Simulation summary

DFT-PBEsol gives Rh on the Zr site (Rh_Zr) in AlB2-type ZrB2 (substituted fraction x = 1/8) a substitutional energy of 4.29 eV. DFT-HSE06 gives ordered Al0.625Ga0.375As0.75Sb0.25 in Cm an alloy formation enthalpy from the Pm parent compounds Ga4As3Sb and Al4As3Sb of 6.615 meV per atom. DFT-HSE06 predicts that FeCo2NiB4 in Pm has a near-Fermi-level density of states (DOS, window half-width ≈ 0.4 eV) of 0.081 states/eV per atom. rVV10 gives a neutral Be vacancy (V_Be) (site 1 of 2) in Be2H3BO5 in P1 (33-atom host supercell) a total spin moment m_s of the cell of 2 Bohr magnetons and a largest atomic spin magnetic moment of 0.287 Bohr magnetons. OFR2 gives TiWNi2Si2 in P21/m (remark: doubtful: it includes the strain energy of another functional's geometry) a formation enthalpy of -0.61 eV/atom. rVV10 gives a neutral I vacancy (next to 2 Ca and 1 Cd) in Ca2CdI6 in C2/m (27-atom cell, from the pure elements) a defect formation energy of 3.17 eV. DFT-PBEsol predicts that YCuP in P-6m2 has a B_0 of 121 GPa. PET-MAD-S 1.6 (machine-learned potential) gives Hf2TaRu in P4/mmm a shear modulus (VRH average) of 76.64 GPa, an aggregate Young's modulus Y (VRH) of 196.2 GPa, a C11 of 258.8 GPa, a C12 of 111.6 GPa, a C13 of 102.5 GPa and a C33 of 200.6 GPa. PET-OMAD-S (machine-learned potential) predicts that PdAu2In4 in P-1 has a volume of 21.2 Å^3/atom. DFT-r2SCAN gives a (11-20)-oriented hexagonal TaSi2 surface (d_slab = 10.3 Å) an E_surf of 2.37 J/m2. r²SCAN+rVV10 gives a neutral Co-on-Ge antisite defect (Co_Ge) in ordered CoGe0.375Si0.625 in R3 (64-atom host supercell) (remark: doubtful: the moment doesn't fit the electron count, so bands are partly filled on this k-mesh) a total spin moment m_s of the cell of 5.51 Bohr magnetons and a largest atomic spin magnetic moment of 1.955 Bohr magnetons. PET-OMat-S (machine-learned potential) predicts that Ti on the Sc site (Ti_Sc) in ScS in P63/mmc (substituted fraction x = 1/18) has a substitutional energy of 1.05 eV. BEEF-vdW predicts that a (110)-oriented La2O surface in P4/mmm (d_slab = 5.1 Å) has a vacuum work function of 2.60 eV. DFT-PBEsol predicts that a neutral Nb vacancy (V_Nb) (next to 12 Fe and 4 Nb) in YNb3Fe8 in P3m1 (36-atom host supercell) has a near-Fermi-level density of states (DOS, window half-width ≈ 0.4 eV) of 1.202 states/eV per atom, a spin polarization ratio near the Fermi energy of -8.79 %, a total spin moment m_s of the cell of 24.05 Bohr magnetons and a largest atomic spin magnetic moment of 1.558 Bohr magnetons. vdW-DF-cx predicts that neutral C at an interstitial site (C_i) in Rh3IrGe4 in Pm (32-atom host supercell) has a near-Fermi-level density of states (DOS, window half-width ≈ 0.4 eV) of 0.302 states/eV per atom. rev-vdW-DF2 gives a neutral Sb interstitial in GeSb2Se4 in R3m (28-atom cell) a largest displacement of a host atom of 2.388 angstrom.